When a (210) slab of FeSi-type PdAl is calculated with r2SCAN, the surface energy per unit area is 1.8 J/m2.
When a (112) slab of CsCaPO<sub>4</sub> (cesium calcium orthophosphate) [I-4] is calculated with r2SCAN, the surface energy per unit area is 0.5 J/m2.
When a (111) slab of Hf<sub>2</sub>GeAs<sub>3</sub> [P-4m2] is calculated with r2SCAN, the surface energy per unit area is 1.1 J/m2.
When the (0001) facet of WNbCsN₄ [R-3m, #166] is calculated with r2SCAN+rVV10, the surface energy per unit area is 0.2 J/m2.
When a (111) slab of Zr<sub>2</sub>MoMnGe<sub>2</sub> [P-4m2] is calculated with r2SCAN, the surface energy per unit area is 1.8 J/m2.
When the (011) surface of V2ZnN [Cmcm] is calculated with PBEsol, the surface energy per unit area is 2.2 J/m2.
We ran r2SCAN on a (100) slab of Zn<sub>5</sub>O<sub>4</sub>F<sub>2</sub> [Pnnm] and found that its surface energy per unit area is 0.8 J/m2.
When the (112) surface of Sc5Zr2B13 [Pm] is calculated with r2SCAN, the surface energy per unit area is 2.3 J/m2.
When a (10-1) slab of Ca<sub>23</sub>HgSb<sub>8</sub>(BO<sub>3</sub>)<sub>8</sub> [P1] is calculated with r2SCAN (remark: may be polar), the surface energy per unit area is 0.8 J/m2.
We ran r2SCAN on the (210) surface of PdF2 [Pa-3] and found that its surface energy per unit area is 0.8 J/m2.
When a (111) slab of Hf<sub>2</sub>IrZn [Fm-3m] is calculated with r2SCAN, the surface energy per unit area is 1.5 J/m2.
When a (10-13) slab of BaCa<sub>2</sub>H<sub>5</sub>F [P-62m] is calculated with r2SCAN, the surface energy per unit area is 0.5 J/m2.
We ran r2SCAN+rVV10 on a (100) slab of Na<sub>2</sub>AgAs [Pnma] and found that its surface energy per unit area is 0.5 J/m2.
We ran r2SCAN on the (101) surface of CaSiN2 [I-42d] and found that its surface energy per unit area is 1.7 J/m2.
When the (0001) surface of TbAu2TlAs2 [P63/mmc] is calculated with r2SCAN, the surface energy per unit area is 0.2 J/m2.
When the (10-12) surface of Ni25Si9 [P-3] (no spin) is calculated with r2SCAN, the surface energy per unit area is 2.3 J/m2.
When a (21-31) slab of BaPd<sub>5</sub> [P6/mmm] is calculated with r2SCAN, the surface energy per unit area is 1.3 J/m2.
When a (010) slab of Cd<sub>15</sub>PdTe<sub>15</sub> [Pc] is calculated with r2SCAN, the surface energy per unit area is 0.2 J/m2.
When a (111) slab of TaFeGe [F-43m] is calculated with r2SCAN, the surface energy per unit area is 2.2 J/m2.
We ran r2SCAN on a (11-20) slab of NbAs (niobium monoarsenide) [P-6m2] and found that its surface energy per unit area is 2.1 J/m2.
We ran r2SCAN on a (001) slab of CsRbSc<sub>6</sub>Hf<sub>4</sub>N<sub>12</sub> [P2/m] (remark: may be polar) and found that its surface energy per unit area is 2.0 J/m2.
When the (20-21) surface of YMg3N3 [P63/mmc] is calculated with r2SCAN (remark: may be polar), the surface energy per unit area is 1.6 J/m2.
When the (22-1) surface of MgZnBeTe3 [Cc] is calculated with r2SCAN+rVV10, the surface energy per unit area is 0.6 J/m2.
When a (110) slab of ZrOSe [P2<sub>1</sub>3] is calculated with r2SCAN+rVV10, the surface energy per unit area is 1.0 J/m2.